{"compound": "Cu2CdPbTe4", "space_group": "I-42m", "method": "PBEsol+D3", "calculated band gap [eV]": 0.0}
{"compound": "BaCaP2Te3Se3", "space_group": "P1", "method": "GLLB-SC", "calculated band gap [eV]": 2.3}
{"compound": "CsZn2I5", "space_group": "C2", "method": "HSE06", "calculated band gap [eV]": 4.2}
{"compound": "AuNi3", "space_group": "I4/mmm", "method": "PBEsol+DMFT", "calculated band gap [eV]": 0.0}
{"compound": "NaLiPb2Cl6", "space_group": "R3", "method": "DD-RSH-CAM", "calculated band gap [eV]": 5.8}
{"compound": "Zn3Cd3S2Se4", "space_group": "Pm", "method": "HSE06", "calculated band gap [eV]": 1.8}
{"compound": "zvyagintsevite (PbPd3)", "method": "PBEsol+SOC", "calculated band gap [eV]": 0.0}
{"compound": "Ag3Rb2CsAs2", "space_group": "R-3m", "method": "TASK", "calculated band gap [eV]": 2.2}
{"compound": "Cd3Y4Fe2", "space_group": "P2/m", "system": "on the lattice of Mg3Y4Fe2", "method": "LDA", "calculated band gap [eV]": 0.0}
{"compound": "In2Te", "space_group": "Fmm2", "system": "+5.4% shear strain between [100] and [010]", "method": "revTPSS", "calculated band gap [eV]": 0.0}
{"compound": "In5GaAs2Sb4", "space_group": "Cm", "system": "+1% biaxial strain in the (010) plane", "method": "sX-LDA", "calculated band gap [eV]": 0.0}
{"compound": "15R-silicon carbide", "space_group": "R3m", "system": "strained +0.75% in shear between [11-20] and [1-100]", "method": "HSE06", "calculated band gap [eV]": 2.8, "experimental value": "unstrained SiC (15R, R3m): band gap 3.0 eV (indirect)"}
{"compound": "Tl2BaO4", "space_group": "Cmcm", "method": "PBEsol", "remark": "doubtful: the gap is so narrow that the bands may be crossed or inverted", "calculated band gap [eV]": 0.0}
{"compound": "NbZr3CN3", "space_group": "Amm2", "method": "HSE06", "calculated band gap [eV]": 0.0}
{"compound": "V3TiO8", "space_group": "Pm", "system": "strained +2.4% in shear between [100] and [010]", "method": "PBEsol", "calculated band gap [eV]": 0.0}
{"compound": "PtSe2O6F2", "space_group": "P-3", "method": "r2SCAN+rVV10", "calculated band gap [eV]": 0.0}
{"compound": "NiBaCl6", "space_group": "R-3m", "system": "pressure: 1 GPa", "method": "TPSS", "remark": "doubtful: the gap is so narrow that the bands may be crossed or inverted", "calculated band gap [eV]": 0.1}
{"compound": "VPO5", "space_group": "P42/mbc", "system": "-1% uniaxial strain along [001]", "method": "GW (G0W0 from r2SCAN)", "calculated band gap [eV]": 4.0}
{"compound": "aluminum selenide (Al2Se3)", "space_group": "Pna21", "system": "pressure: 3 GPa", "method": "GW (G0W0 from r2SCAN)", "calculated band gap [eV]": 1.9, "experimental value": "Al2Se3 (α) at ambient pressure: band gap 3.1 eV"}
{"compound": "Ti3CaSr2O9", "space_group": "Pm", "method": "LDA", "calculated band gap [eV]": 2.1}
{"compound": "nickel tantalate (NiTa2O6)", "space_group": "Cmmm", "method": "PBEsol+DMFT", "remark": "not the ground state", "calculated band gap [eV]": 2.4}
{"compound": "Al2ZnAg2S5", "space_group": "Cm", "method": "evGW0@r2SCAN", "calculated band gap [eV]": 2.6}
{"compound": "Cr3K2CsTe6", "space_group": "C2/m", "system": "spin-unpolarized", "method": "mBJ", "calculated band gap [eV]": 0.0}
{"compound": "Na2SeS", "space_group": "P63mc", "system": "-0.8% (10-10) biaxial strain", "method": "DSH", "calculated band gap [eV]": 2.5}